gaseous As(NHMe)3⁺, doublet, cation of: tris(methylamino)arsine; ωB97X-D3(BJ); As partial atomic charge (Hirshfeld): 0.54 e; Hirshfeld charge on each methylamido ligand: 0.16 e; As Hirshfeld spin population: 0.33; Hirshfeld spin population on each methylamido ligand: 0.22